We ran Stillinger-Weber (force field) on HgCd5S6 (Cm) (+0.5% (001) biaxial strain) and found that its energy relative to the unstrained cell is 0.515 meV/atom and its mean in-plane stress, positive in tension is 0.663 GPa.
We ran PBE on ordered MnZr0.5Ti0.5O3 (R3) (+1.5% biaxial strain parallel to (0001), zero out-of-plane strain) (remark: doubtful: it includes the strain energy of another functional's geometry) and found that its energy relative to the unstrained cell is -25.69 meV/atom.
When AgSbCl4 (C2/m) (+3% (100) biaxial strain) is calculated with PET-OMAD-S+D3(BJ) (machine-learned potential), the energy relative to the unstrained cell is 4.816 meV/atom and the mean in-plane stress, positive in tension is 1.023 GPa.
When GeSi3 (Cm) (-3% biaxial strain in the (001) plane) is calculated with GFN1-xTB (tight binding), the energy relative to the unstrained cell is 23.11 meV/atom and the mean in-plane stress, positive in tension is -5.674 GPa.